Calculated properties

formula; space group; case; functional; remark; result
Rb2Ag(SCN)3; P21/c; (010) surface, ending in Rb over N; DFT-r2SCAN; -; outer atoms move out from slab middle (Rb) -0.42 Å
rock-salt magnesium monoxide; -; migration of the F_O–V_O pair, charge state +3; DFT-r2SCAN; The guest and the vacancy have formal charges of one sign, so they may repel, and be kept together only by the definition; "migration barrier (in all three dimensions) 1.60 eV; top of the highest hop in which the guest moves 1.34 eV"
hexagonal Dy3CuGeSe7; P6_3; interstitial H atom, in the growth that favours it most; r²SCAN with HSE06 band edges; -; formation energy with Fermi level in mid gap 1.96 eV
monoclinic CuNi2(PO4)2; P2_1/c; (011) surface, outermost layer Ni, subsurface half a layer of O and O, from the bulk band edges; r²SCAN+U; -; ionization energy 6.5 eV